crystal; system; theory; remark; net spin on the atom (in its Voronoi cell) [electrons]
silicon-I; C–Au complex (C_i–Au_Si), charge -2, spin 1/2, about Cs symmetry, nucleus: Si with 1 C at 1.86 Å, 3 Si at 2.30 to 2.49 Å and 1 Au at 2.42 Å, 1.86 Å from the atom with the most spin; r2SCAN on HSE06 geometries; another electronic state than HSE06's; 0.008